Calculations on NiFe<sub>2</sub> in C2/m with PBEsol yield a magnetic moment per atom of 0.00 Bohr magnetons per atom.

Calculations on Fe<sub>4</sub>Co<sub>3</sub>Pt in P4/mmm with PBEsol yield a magnetic moment per atom of 2.10 Bohr magnetons per atom.

With LAK, we obtain for MnRu<sub>2</sub>Si in Fm-3m (using the MnFe<sub>2</sub>Si cell parameters) a magnetic moment per atom of 0.76 Bohr magnetons per atom.

Calculations on RhCo in P-6m2 with PBE yield a magnetic moment per atom of 1.28 Bohr magnetons per atom.

With r2SCAN, we obtain for Ir<sub>6</sub>MoSi<sub>6</sub> in P6/mmm a magnetic moment per atom of 0.17 Bohr magnetons per atom.

Calculations on Co4InBi in P-6m2 with PBEsol yield a magnetic moment per atom of 0.61 Bohr magnetons per atom.

Calculations on Mg3MnGe2O8 in P21/c with PBE+U yield a magnetic moment per atom of 0.36 Bohr magnetons per atom.

Calculations on VNiSi in F-43m with rSCAN yield a magnetic moment per atom of 0.33 Bohr magnetons per atom.